We ran a mean-field microkinetic model on r²SCAN+rVV10//rev-vdW-DF2 (worse than guessing on published processes) on thermal atomic layer deposition of Ir by sequential exposure of Ir(211) to (η⁵-C₅H₄Et)Ir(η⁴-1,5-C₈H₁₂) and H2O (doses: 10 Pa for 2 s then 100 Pa for 10 s, with 5 s purges, cod: 1,5-cyclooctadiene) (remark: this model missed its lab check; every site acts as a step edge in the model; the precursor already loosens a ligand as it lands; the model has no sink for the precursor's carbon, so any that stays limits growth; no sign that the precursor is stable) and found that its maximum deposition temperature within the ALD window, scanned from 50 to 400 °C is 400 °C.
When plasma-free ALD of Rh metal on Rh(100) with [RhCl(CO)2]2 and H2 (doses: 10 Pa for 2 s then 100 Pa for 10 s, with 5 s purges) is calculated with a mean-field microkinetic model on rev-vdW-DF2 (worse than guessing on published processes) (remark: this model missed its lab check; the model has no sink for the precursor's carbon, so any that stays limits growth; no sign that the precursor is stable), the maximum deposition temperature within the ALD window, scanned from 50 to 400 °C is 225 °C.